Q: What does DFT-PBEsol give for InZn3PAs2 (space group P-6m2, no. 187)?
A: The E_f is -0.03 eV atom⁻¹.

Q: What does DFT (LDA) give for InGa2As3 (space group Imm2)?
A: The E_f is -0.27 eV atom⁻¹.

Q: What does DFT (LDA) give for ScSi2NbO8 (space group I-4m2, no. 119) (remark: doubtful: it includes the strain energy of another functional's geometry)?
A: The E_f is -3.24 eV atom⁻¹.

Q: What does MS2 give for MoTaN2 (space group P-6m2, no. 187) (remark: doubtful: it includes the strain energy of another functional's geometry)?
A: The E_f is -0.71 eV atom⁻¹.